DFT results

formula  case  functional  remark  result
OH-terminated amorphous SiO2 (4.1 OH nm⁻²)  etch step (*O)2SiF2 + HBr(g) → (*O)SiBrF2 + *OH (HBr breaking the Si-O back bond; once the site has reacted with 1 HF), at the Si that starts bonded to F at 1.57, F at 1.58, O at 1.60 and O at 1.61 Å, whose 1.61 Å bond breaks, 1.45 nm² cell  HSE06-D3(BJ)//r2SCAN+rVV10  one patch of a glass that a learned potential made; one site of one small amorphous model; the surface is metastable, as it has a lower form  calculated gap of the thin slab with its surface states (before the step) 7.42 eV; highest occupied level of the slab (before the step, relative to vacuum) -8.96 eV; lowest unoccupied level of the slab (before the step, relative to vacuum) -1.54 eV; calculated gap of the thin slab with its surface states (at the transition state) 5.90 eV; calculated gap of the thin slab with its surface states (with the products adsorbed) 7.47 eV
Si(111), with one H on each top Si atom  etch step (*Si)3Si• + NF3(g) → (*Si)3SiF + NF2(g) (the dangling bond taking F from NF3), 1.15 nm² cell  HSE06-D3(BJ)//r2SCAN+rVV10  its k-points omit Γ, so the gap may be too wide  calculated gap of the thin slab with its surface states (before the step) 1.49 eV; highest occupied level of the slab (before the step, relative to vacuum) -5.30 eV; lowest unoccupied level of the slab (before the step, relative to vacuum) -3.80 eV; calculated gap of the thin slab with its surface states (at the transition state) 1.38 eV; calculated gap of the thin slab with its surface states (after the step, with any gaseous product gone) 1.84 eV; highest occupied level of the slab (after the step, with any gaseous product gone, relative to vacuum) -5.50 eV
β-Si3N4(0001) with 6.0 NH2 and 6.0 NH per nm²  etch step (*N)2SnF2 + HCl(g) → (*N)SnClF2 + *NH (HCl breaking the Sn-N back bond; once the site has reacted with 1 HF; Sn in place of the reacting Si atom; the site also has a dative bond to *NH2), 1.50 nm² cell  HSE06-D3(BJ)//r2SCAN+rVV10  -  calculated gap of the thin slab with its surface states (before the step) 4.42 eV; highest occupied level of the slab (before the step, relative to vacuum) -5.31 eV; lowest unoccupied level of the slab (before the step, relative to vacuum) -0.89 eV; calculated gap of the thin slab with its surface states (with the products adsorbed) 3.29 eV
Si0.5Ge0.5(100), with OH on each dimer's Si and H on its Ge, on alternate sides of the row  etch step (*Ge)(*GeH)(*Si)Si(OH) + HBr(g) → (*GeH)(*Si)SiBr(OH) + *GeH (HBr breaking the Si-Ge back bond), at the Si that starts bonded to O at 1.66, Si at 2.36, Ge at 2.39 and Ge at 2.47 Å, whose 2.39 Å bond breaks, 1.22 nm² cell  r2SCAN+rVV10  its k-points omit Γ, so the gap may be too wide; one random arrangement of the alloy  calculated gap of the thin slab with its surface states (before the step) 1.49 eV
(10-10) surface of GaN with one OH bonded to each outermost gallium atom and one H to each outermost nitrogen atom  etch step *Ga + *OH + HCl(g) → *Ga-Cl + H2O(g) (HCl turning OH into H2O), 0.99 nm² cell  HSE06-D3(BJ)//r2SCAN+rVV10  -  calculated gap of the thin slab with its surface states (before the step) 3.84 eV; highest occupied level of the slab (before the step, relative to vacuum) -7.14 eV; lowest unoccupied level of the slab (before the step, relative to vacuum) -3.30 eV; calculated gap of the thin slab with its surface states (after the step, with any gaseous product gone) 3.85 eV; highest occupied level of the slab (after the step, with any gaseous product gone, relative to vacuum) -7.42 eV; lowest unoccupied level of the slab (after the step, with any gaseous product gone, relative to vacuum) -3.57 eV
(0001)-oriented 4H-SiC in which every outermost silicon atom carries one hydrogen atom  etch step (*C)3SiH + H2O(g) + H2O(g) → (*C)3Si(OH) + H2(g) + H2O(g) (H2O replacing H, with a second H2O as the proton's relay), 0.98 nm² cell  HSE06-D3(BJ)//r2SCAN+rVV10  on the hexagonally stacked one of this polytype's two terraces  calculated gap of the thin slab with its surface states (before the step) 3.44 eV; highest occupied level of the slab (before the step, relative to vacuum) -6.51 eV; lowest unoccupied level of the slab (before the step, relative to vacuum) -3.07 eV; calculated gap of the thin slab with its surface states (at the transition state) 3.40 eV; calculated gap of the thin slab with its surface states (after the step, with any gaseous product gone) 3.42 eV; highest occupied level of the slab (after the step, with any gaseous product gone, relative to vacuum) -6.41 eV